We ran r2SCAN+rVV10 on a surface Y atom (bonded to 3 O and 3 F; 1.0 Å below the surface's top heavy atom; one of 2 alike) of bixbyite-type Y₂O₃(111) fluorinated to 9.3 F atoms/nm² (remark: one of several forms of this termination) and found that its smallest bond length d(Y–O) is 2.18 Å, its Y-O bond length (max) is 2.25 Å, its smallest bond length d(Y–F) is 2.30 Å and its Y-F bond length (max) is 2.41 Å.